Crystal & System & Method & Remark & Result \\
\hline
reaction Si2H6* → 2 SiH3* on Ru/Si-terminated CsCl-type RuSi(110) precovered with 14.4 Si per nm² & 0.97 nm² cell & harmonic transition-state theory on RPBE//rev-vdW-DF2 & the surface itself rearranges & log10 of the backward rate constant in s⁻¹ (300 °C, per site at unit coverages) -5.9; log10 of the reaction probability per collision from the gas (300 °C) -16.7 \\
dissociation of adsorbed Si$_{3}$H$_{8}$ into adsorbed SiH$_{3}$SiHSiH$_{3}$ and adsorbed H on the Si-terminated (011) surface of MnP-type RhSi (b < a < c setting) precovered with 8.8 Cl per nm² & 1.58 nm² cell & harmonic transition-state theory on optB88-vdW//rev-vdW-DF2 & the same calculation in rev-vdW-DF2 missed its lab check on clean surfaces' barriers; an adsorbed state may be short-lived; the barrier may be far too high, as the path may not begin at the reactant's lowest pose; the layer rearranges into a higher form than its reference, and a lower one may exist; the barrier may be too low, as DFT didn't follow the whole path & log10 of the backward rate constant in s⁻¹ (300 °C, per site at unit coverages) -1.9 \\
Ru(PF3)5 adsorbed on Ru(0001) precovered with 5.7 NH per nm² & 1.59 nm² cell & optB88-vdW//rev-vdW-DF2 & the same calculation in rev-vdW-DF2 missed its lab check on clean surfaces & adsorption energy (negative if bound) -0.84 eV; change in adsorption energy from the clean surface (positive if weaker) -0.10 eV \\
amorphous In-Ga-Zn oxide (In:Ga:Zn = 2:1:2) & O atom (bonded to 1 In, 1 Ga and 2 Zn; 3.20 Å from the defect) at an O vacancy (charge 0; the missing O was bonded to 2 Ga and 1 Zn; nearest metals Ga at 1.3 Å, Zn at 1.9 Å, Ga at 2.7 Å, Zn at 2.8 Å and In at 3.4 Å) & LAK on r2SCAN geometries & such values missed their lab check; a learned potential made the glass; includes a lasting rearrangement of the glass; the sign means little, as η is near 1 & quadrupole coupling C_Q of ¹⁷O -2.25 MHz \\